Simulation summary

dissociative (e,2e) reaction of gas-phase BiOF leading to neutral BiO and the F⁺ ion / PBE0-D3(BJ)//ωB97X-D3(BJ) (remark: not checked against measurements) / thermochemical threshold at 0 K 21.26 eV
Ru(CH3C(CH2)C(CH2)CH2)(CO)3* → Ru(CO)3* + CH3C(CH2)C(CH2)CH2* on the Al-terminated RuAl(100) surface / optB88-vdW//rev-vdW-DF2 (remark: the same calculation in rev-vdW-DF2 missed its lab check) / Ea from the adsorbed reactant 0.01 eV
CH4 on clean GaAs(110), coverage 0.74 × 10¹⁴ cm⁻², molecular state / ωB97M-V//r²SCAN+rVV10 (remark: the same calculation in r2SCAN+rVV10 missed its lab check) / ΔE_ads (negative means binding) -0.22 eV
amorphous SiO2 with 4.1 OH per nm², B atom (in BCl; bonded to Cl, and to 2 O of the surface) of the adsorbed product of the step O-H* + O-BCl2* → (O)2BCl* + HCl (earlier: BCl3 binds at O-H and loses Cl as HCl), coverage 0.69 per nm² / PBEsol ΔSCF on r²SCAN+rVV10 geometries (remark: its lab check passed, but had no case like this; one small patch, and a learned potential made the glass; the surface is metastable, as it has a lower form; the product may have lower forms) / B 1s binding energy (referenced to the vacuum level of the adsorbate-free surface, calibrated to one measured line) 199.07 eV
amorphous In-Ga-Zn oxide (In:Ga:Zn = 2:2:1), Ga atom (bonded to 4 O and 1 H; to 4 O without the defect; 1.69 Å from the defect) at interstitial H (charge -1; as H on metal; nearest metals Zn at 1.7 Å, Ga at 1.7 Å, Ga at 3.1 Å, Ga at 3.4 Å and Zn at 3.5 Å) / r²SCAN (remark: not checked against measurements; a learned potential made the glass; usually not the lowest form at this charge; without the cell's charged background, about 0.2 eV higher per unit of positive charge; with the core hole its sign may differ) / initial-state ΔBE(Ga 1s) vs. the Ga mean in the defect-free film 0.40 eV / Ga 1s BE shift (initial state only, same atom, defective minus pristine) 0.27 eV
cubic C (space group #227), fully relaxed (111)[1-10] shear deformation / r²SCAN / ε⊥ (normal to the slip plane) at shear strain γ = 1.4% 0.0 % / ε⊥ (normal to the slip plane) at shear strain γ = 3.5% 0.0 % / ε⊥ (normal to the slip plane) at shear strain γ = 7% 0.2 % / ε⊥ (normal to the slip plane) at shear strain γ = 10.5% 0.5 % / ε⊥ (normal to the slip plane) at shear strain γ = 14% 0.9 % / ε⊥ (normal to the slip plane) at shear strain γ = 17.5% 1.3 %
hydroxylated monoclinic ZrO2(-111), with 4.5 bridging OH per nm², reaction MoCl5 → MoCl4* + Cl*, 1.33 nm² cell / HSE06-D3(BJ)//r²SCAN+rVV10 (remark: r2SCAN+rVV10 missed its lab check on barriers; an unconfirmed saddle; other bonds change too; the saddle may be that of another motion) / energy of the transition state with respect to the separated reactants -3.42 eV
reaction 2 RhH(PF3)4(g) + 9 Al(CH3)3(g) + 7/2 H2(g) → Rh2Al9(s) + 8 PF3(g) + 18 CH3(g) + 9 CH4(g) / RPBE//rev-vdW-DF2 (remark: this method missed its lab check, putting depositions too far uphill) / reaction energy from total electronic energies 21.44 eV / ΔrG at 200 °C, pi = 1 bar for every gas 7.68 eV / ΔrG at 300 °C, pi = 1 bar for every gas 5.08 eV / ΔrG at 400 °C, pi = 1 bar for every gas 2.55 eV
rhombohedral Pb2ZrTiO6 (space group #160), point defect As_Pb, 3a site, 9-fold coordinated by O, average neighbour distance 2.77 Å, with elemental reservoirs / HSE06 (remark: not checked against measurements) / formation energy with the Fermi level at midgap 0.17 eV / stable charge state q at midgap EF 1 e / ΔEf(q = +3) with the Fermi energy at the VBM -2.73 eV / ΔEf(q = +1) with the Fermi energy at the VBM -1.80 eV / ΔEf(q = 0) with the Fermi energy at the VBM 1.45 eV
gas-phase reaction Si(CH3)2(N(CH3)2)2 + Si(OH)(CH3)(OSiH3)2 → Si(CH3)(OSiH3)2(OSi(CH3)2(N(CH3)2)) + HN(CH3)2, second reactant: a molecular model of a silanol beside a methyl; surface modeled: a low-k organosilicate / PBE0-D3(BJ)//ωB97X-D3(BJ) (remark: not checked against measurements) / ΔHr(T = 298 K) -78.6 kJ mol⁻¹
pristine α-Al2O3(0001), reaction NH3 → NH2* + H* (dissociative adsorption), 1.37 nm² simulation cell / transition-state theory on rev-vdW-DF2//r²SCAN+rVV10 (remark: r2SCAN+rVV10 missed its lab check on barriers) / log10[k(100 °C)/s⁻¹], starting from the adsorbed state 1.2 / log10[k(200 °C)/s⁻¹], starting from the adsorbed state 3.3 / log10[k(300 °C)/s⁻¹], starting from the adsorbed state 4.7 / log10[k(400 °C)/s⁻¹], starting from the adsorbed state 5.7
slab model of the tetragonal Hf0.5Zr0.5O2 (110) surface (P42/nmc, free-standing, 6 cation layers), hkl for a 3.6 × 3.6 × 5.2 Å cell, Hf/Zr planes alternating, 1 × (O → 2 F) per face per 26 Å² / r²SCAN+rVV10 (remark: not checked against measurements; it may have no barrier to the lower form; only metastable) / average bond distance in metal layer 1 counting from the face with the higher vacuum energy 2.095 Å / average bond distance in metal layer 2 counting from the face with the higher vacuum energy 2.166 Å / average bond distance in metal layer 3 counting from the face with the higher vacuum energy 2.148 Å / average bond distance in metal layer 4 counting from the face with the higher vacuum energy 2.151 Å / average bond distance in metal layer 5 counting from the face with the higher vacuum energy 2.168 Å / average bond distance in metal layer 6 counting from the face with the higher vacuum energy 2.099 Å
cubic W (space group #229), Sb on W's site at the 1/2⟨111⟩ screw dislocation, b = 1/2⟨111⟩, line direction ⟨111⟩, defect spacing of 8.2 Å along the line / PBEsol / Sb nearest-neighbour distance in bulk 2.78 Å / q_Löwdin(Sb), bulk 0.13 e
Σ3 (110) twist grain boundary in rock-salt MgO / HSE06 (remark: not checked against measurements) / γGB 2.432 J/m^2
layer of SiH adsorbed on the molybdenum/silicon-terminated (110) face of tetragonal-phase MoSi2, periodic surface cell of 1.25 square nanometres / RPBE//rev-vdW-DF2 (remark: not checked against measurements; at best metastable in rev-vdW-DF2) / ΔEf per adsorbate at 11.2 nm^-2 vs. SiH4(g) and H2(g), mean -0.20 eV
perovskite (SrTiO3)_8 containing 4 Sr-site La and 4 Ti-site Ga, single SQS, zero stress, space group P1, pseudocubic axes with a ≤ b ≤ c / PBEsol (remark: the same calculation in PBEsol on the r2SCAN+rVV10 structure missed its lab check) / high-frequency dielectric constant along a 5.43 / high-frequency dielectric constant along b 5.41 / c-axis electronic dielectric constant 5.50